{"compound": "gaseous ZnH(vinyl)", "method": "PBE0-D3(BJ)", "Zn-H distance (centre to ligand) [Å]": 1.522, "Zn-C distance (centre to ligand) [Å]": 1.914, "intrinsic atomic orbital charge on the central Zn [e]": 1.11, "Bader charge on the central Zn [e]": 0.79}